Computed values

DFT (r2SCAN) run on tetragonal (P42/nmc) ZrO₂:Sc with Sc at a cation-site fraction of 12.5% and compensating V_O at an O-site fraction of 3.12%, fully relaxed, single Zr₂₈Sc₄O₆₂ SQS (remark: not checked against measurements) finished: one third of the trace of the optical dielectric tensor = 4.99
DFT (PBEsol) run on Nd-doped monoclinic HfO₂ (P21/c) with Nd on 12.5% of cation sites and charge-compensating vacancies on 3.12% of O sites, fully relaxed, single Hf₂₈Nd₄O₆₂ SQS (remark: not checked against measurements) finished: one third of the trace of the optical dielectric tensor = 4.87
DFT (r2SCAN) run on tetragonal HfO₂:Al,Nb (P42/nmc, 3.12% Al and 3.12% Nb relative to all cations), fully relaxed, single Hf₃₀AlNbO₆₄ SQS (remark: not checked against measurements; the tetragonal cell is distorted, and is tetragonal only on average; the cell is held, and may deform if free) finished: one third of the trace of the optical dielectric tensor = 4.65
r2SCAN+rVV10 run on Al-doped monoclinic ZrO₂ (P21/c) with Al on 18.8% of cation sites and charge-compensating vacancies on 4.69% of O sites, fully relaxed, single Zr₂₆Al₆O₆₁ SQS (remark: not checked against measurements) finished: one third of the trace of the optical dielectric tensor = 4.55
r2SCAN+rVV10 run on tetragonal (P42/nmc) ZrO2 with In on 6.25% of the cation sites and compensating vacancies on 1.56% of the O sites, clamped to the polar phase's (111) plane at -2% biaxial strain, in its own lowest orientation, one quasi-random Zr30In2O63 cell (remark: not checked against measurements) finished: one third of the trace of the optical dielectric tensor = 5.03
r2SCAN+rVV10 run on tetragonal (P42/nmc) HfO₂:Al with Al at a cation-site fraction of 6.25% and compensating V_O at an O-site fraction of 1.56%, epitaxial constraint: polar phase (111), biaxial strain -1%, orientation of lowest energy for this phase, 1 SQS, Hf₃₀Al₂O₆₃ (remark: not checked against measurements; the tetragonal cell is distorted, and is tetragonal only on average) finished: one third of the trace of the optical dielectric tensor = 4.61
r2SCAN+rVV10 run on Cd-doped monoclinic HfO₂ (P21/c) with Cd on 6.25% of cation sites and charge-compensating vacancies on 3.12% of O sites, fully relaxed, single Hf₃₀Cd₂O₆₂ SQS (remark: not checked against measurements) finished: one third of the trace of the optical dielectric tensor = 4.51
DFT (PBEsol) run on monoclinic (P21/c) HfO₂:Zr, 50% cation substitution, dopants in successive adjacent cation planes perpendicular to the polar phase's c direction, no applied stress or strain, modeled with a Hf₁₆Zr₁₆O₆₄ cell (remark: not checked against measurements) finished: one third of the trace of the optical dielectric tensor = 5.13
r2SCAN+rVV10 run on Gd-doped monoclinic Hf₀.₅Zr₀.₅O₂ (P21/c) with Gd on 6.25% of cation sites and charge-compensating vacancies on 1.56% of O sites, fully relaxed, single Hf₁₅Zr₁₅Gd₂O₆₃ SQS (remark: not checked against measurements) finished: one third of the trace of the optical dielectric tensor = 4.65
DFT (PBEsol) run on monoclinic (P21/c) HfO2 with Cd on 9.38% of the cation sites and compensating vacancies on 4.69% of the O sites, stress-free, one quasi-random Hf29Cd3O61 cell (remark: not checked against measurements) finished: one third of the trace of the optical dielectric tensor = 4.89
r2SCAN+rVV10 run on Te-doped t-HfO₂ (P42/nmc, 6.25% Te on cation sites), fully relaxed, single Hf₃₀Te₂O₆₄ SQS (remark: not checked against measurements; the tetragonal cell is distorted, and is tetragonal only on average) finished: one third of the trace of the optical dielectric tensor = 4.85
DFT (LDA) run on m-HfO₂ (P21/c) with Zr on 75% of cation sites, dopants filling adjacent cation planes in turn normal to the polar-phase b axis, no applied stress or strain, modeled with a Zr₂₄Hf₈O₆₄ cell (remark: not checked against measurements) finished: one third of the trace of the optical dielectric tensor = 5.22
DFT (PBEsol) run on tetragonal (P42/nmc) ZrO2 with Gd on 6.25% of the cation sites and Nb on 6.25% of the cation sites, stress-free, one quasi-random Zr28Gd2Nb2O64 cell (remark: not checked against measurements) finished: one third of the trace of the optical dielectric tensor = 5.60
DFT (r2SCAN) run on Si-doped t-HfO₂ (P42/nmc, 6.25% Si on cation sites), epitaxial constraint: polar phase (001), biaxial strain 0%, orientation of lowest energy for this phase, 1 SQS, Hf₃₀Si₂O₆₄ (remark: not checked against measurements; the tetragonal cell is distorted, and is tetragonal only on average) finished: one third of the trace of the optical dielectric tensor = 4.58
DFT (r2SCAN) run on tetragonal (P42/nmc) Hf0.5Zr0.5O2 with S on 3.12% of the anion sites, fully relaxed, single Hf₁₆Zr₁₆O₆₂S₂ SQS (remark: not checked against measurements; the tetragonal cell is distorted, and is tetragonal only on average; the cell is held, and may deform if free) finished: one third of the trace of the optical dielectric tensor = 5.01
hybrid DFT (HSE06) run on yttrium-doped HfO₂ in the polar Pca2_1 phase, Y on 12.5% of cation sites with compensating V_O on 3.12% of O sites, fully relaxed, single Hf₂₈Y₄O₆₂ SQS (remark: not checked against measurements) finished: one third of the trace of the optical dielectric tensor = 4.28
hybrid DFT (HSE06) run on monoclinic (P21/c) ZrO2 with N on 1.56% of the anion sites and F on 1.56% of the anion sites, no applied stress or strain, modeled with a Zr₃₂O₆₂NF cell (remark: not checked against measurements) finished: one third of the trace of the optical dielectric tensor = 4.53
hybrid DFT (HSE06) run on Zr-substituted Pca2₁ HfO₂, 25% of cation sites, fully relaxed, single Hf₂₄Zr₈O₆₄ SQS (remark: not checked against measurements) finished: one third of the trace of the optical dielectric tensor = 4.49
DFT (PBEsol) run on tetragonal (P42/nmc) ZrO₂:Yb with Yb at a cation-site fraction of 6.25% and compensating V_O at an O-site fraction of 1.56%, fully relaxed, single Zr₃₀Yb₂O₆₃ SQS (remark: not checked against measurements) finished: one third of the trace of the optical dielectric tensor = 5.51
hybrid DFT (HSE06) run on yttrium and tantalum co-doped Hf₀.₅Zr₀.₅O₂, monoclinic P21/c polymorph, 3.12% and 3.12% of cation sites respectively, fully relaxed, single Hf₁₅Zr₁₅YTaO₆₄ SQS (remark: not checked against measurements) finished: one third of the trace of the optical dielectric tensor = 4.39
DFT (PBEsol) run on monoclinic (P21/c) HfO2 with P on 12.5% of the cation sites and compensating vacancies on 3.12% of the cation sites, stress-free, one quasi-random Hf27P4O64 cell (remark: not checked against measurements) finished: one third of the trace of the optical dielectric tensor = 4.61
DFT (PBEsol) run on ZrO₂:(Gd,F) in the polar Pca2₁ phase, 3.12% cation-site Gd and 1.56% anion-site F, fully relaxed, single Zr₃₁GdO₆₃F SQS (remark: not checked against measurements) finished: one third of the trace of the optical dielectric tensor = 5.45
r2SCAN+rVV10 run on polar orthorhombic (Pca21) ZrO2 with Gd on 6.25% of the cation sites, Ce on 3.12% of the cation sites and compensating vacancies on 1.56% of the O sites, stress-free, one quasi-random Zr29Gd2CeO63 cell (remark: not checked against measurements) finished: one third of the trace of the optical dielectric tensor = 5.05
DFT (r2SCAN) run on tetragonal (P42/nmc) Hf₀.₅Zr₀.₅O₂:Ga with Ga at a cation-site fraction of 12.5% and compensating V_O at an O-site fraction of 3.12%, epitaxial constraint: polar phase (001), biaxial strain -2%, orientation of lowest energy for this phase, 1 SQS, Hf₁₄Zr₁₄Ga₄O₆₂ (remark: not checked against measurements; the tetragonal cell is distorted, and is tetragonal only on average) finished: one third of the trace of the optical dielectric tensor = 4.77
DFT (PBEsol) run on ZrO₂, tetragonal, S.G. P42/nmc, lattice-matched to the polar phase's (111) plane under -3% biaxial strain, in its own preferred orientation by energy (remark: not checked against measurements; the tetragonal cell is distorted, and is tetragonal only on average) finished: one third of the trace of the optical dielectric tensor = 5.26
hybrid DFT (HSE06) run on polar orthorhombic (Pca21) Hf0.5Zr0.5O2, stress-free, one quasi-random Hf16Zr16O64 cell (remark: not checked against measurements) finished: one third of the trace of the optical dielectric tensor = 4.56
r2SCAN+rVV10 run on t-ZrO₂ (space group P42/nmc) co-doped with 12.5% Al and 6.25% Ge on cation sites plus 3.12% compensating V_O per O site, fully relaxed, single Zr₂₆Al₄Ge₂O₆₂ SQS (remark: not checked against measurements; the tetragonal cell is distorted, and is tetragonal only on average) finished: one third of the trace of the optical dielectric tensor = 4.74
hybrid DFT (HSE06) run on HfO₂:(Sc,Ta) in the polar Pca2₁ phase, on 3.12% and 3.12% of cation sites respectively, fully relaxed, single Hf₃₀ScTaO₆₄ SQS (remark: not checked against measurements) finished: one third of the trace of the optical dielectric tensor = 4.44
DFT (PBEsol) run on iron-doped HfO₂ in the polar Pca2_1 phase, Fe on 12.5% of cation sites with compensating V_O on 3.12% of O sites, fully relaxed, single Hf₂₈Fe₄O₆₂ SQS (remark: not checked against measurements; the gap is narrow, which makes responses unsure) finished: one third of the trace of the optical dielectric tensor = 5.44
DFT (r2SCAN) run on t-ZrO₂ (space group P42/nmc) co-doped with 3.12% La and 3.12% Gd on cation sites plus 1.56% compensating V_O per O site, fully relaxed, single Zr₃₀LaGdO₆₃ SQS (remark: not checked against measurements) finished: one third of the trace of the optical dielectric tensor = 5.01
hybrid DFT (HSE06) run on praseodymium-doped ZrO₂ in the polar Pca2_1 phase, Pr on 6.25% of cation sites with compensating V_O on 1.56% of O sites, fully relaxed, single Zr₃₀Pr₂O₆₃ SQS (remark: not checked against measurements) finished: one third of the trace of the optical dielectric tensor = 4.63
DFT (PBEsol) run on monoclinic (P21/c) HfO2 with Gd on 6.25% of the cation sites and F on 3.12% of the anion sites, stress-free, one quasi-random Hf30Gd2O62F2 cell (remark: not checked against measurements) finished: one third of the trace of the optical dielectric tensor = 4.85